DFT results

Formula, Method, Remark, Exchange rate per path with a surface atom at 25 °C [s⁻¹], Exchange rate per path with a surface atom at 100 °C [s⁻¹], Exchange rate per path with a surface atom at 250 °C [s⁻¹], Exchange rate per path with a surface atom at 400 °C [s⁻¹]
a single Ag adatom on Cu(100) under 1.5% of biaxial tension, transition-state theory on PBEsol with r2SCAN+rVV10's prefactor, "not checked against measurements; the prefactor is assumed, and may be tenfold off", 0.00024, 0.40, 1800, 200000